Computed values

rock-salt zirconium(III) nitride (Fm$\bar{3}$m, no. 225); GGA-PBEsol; density of states within about 0.4 eV of the Fermi level 0.313 states/eV per atom
CaPd$_4$Al$_6$ (P$\bar{6}$m2, no. 187), neutral Al vacancy (12-fold site), supercell of 33 atoms; GGA-PBEsol; density of states within about 0.4 eV of the Fermi level 0.389 states/eV per atom
Hf$_2$Zr$_2$TaS$_{10}$ (P$\bar{3}$m1, no. 164), neutral S vacancy (site 5 of 5), supercell of 45 atoms; HSE06+D3(BJ); density of states within about 0.4 eV of the Fermi level 0.308 states/eV per atom
Ca$_2$Pd$_3$Ga (R$\bar{3}$m, no. 166); r²SCAN; density of states within about 0.4 eV of the Fermi level 0.370 states/eV per atom
yuanjiangite (AuSn); GGA-PBEsol; density of states within about 0.4 eV of the Fermi level 0.334 states/eV per atom
Cs$_4$O$_5$At (I4, no. 79), neutral O vacancy (site 2 of 2), supercell of 30 atoms; GGA-PBEsol (remark: doubtful: the average over energy may be far from the value at the Fermi level itself, and can even change the other way); density of states within about 0.4 eV of the Fermi level 0.208 states/eV per atom
dicalcium cuprate (Immm, no. 71), P-on-O substitution (next to 2 Cu), site fraction 1/15; HSE; density of states within about 0.4 eV of the Fermi level 0.047 states/eV per atom
Zr$_4$N (Pm$\bar{3}$m, no. 221); DFT-LDA; density of states within about 0.4 eV of the Fermi level 0.879 states/eV per atom
Ta$_2$AlC MAX phase, Ti-on-Ta substitution, site fraction 1/16; BEEF-vdW; density of states within about 0.4 eV of the Fermi level 0.315 states/eV per atom
α′-Ag3In (Pm-3m), Pt substituting for In, 1 in 8; r2SCAN+rVV10+SOC; density of states within about 0.4 eV of the Fermi level 0.288 states/eV per atom
ThOs$_2$ (Fd$\bar{3}$m, no. 227); HSE12; density of states within about 0.4 eV of the Fermi level 0.560 states/eV per atom
NbCuSe2 (P63mc), neutral H interstitial, 32-atom cell; GGA-PBEsol; density of states within about 0.4 eV of the Fermi level 0.244 states/eV per atom
In$_4$Al$_2$N$_3$P$_3$ (Cm, no. 8), Se-on-P substitution (next to 2 Al and 2 In), site fraction 1/9; HSEsol; density of states within about 0.4 eV of the Fermi level 0.059 states/eV per atom
V$_2$MoFe (P4/mmm, no. 123), neutral Mo antisite on the vanadium site, supercell of 32 atoms; r2SCAN+rVV10; density of states within about 0.4 eV of the Fermi level 0.784 states/eV per atom
Mg5Zn (P4/mmm), neutral Mg vacancy (site 2 of 3), 54-atom cell; HSE; density of states within about 0.4 eV of the Fermi level 0.365 states/eV per atom
Ti$_2$AlC MAX phase, vanadium-on-Ti substitution, site fraction 1/16; HSE; density of states within about 0.4 eV of the Fermi level 0.270 states/eV per atom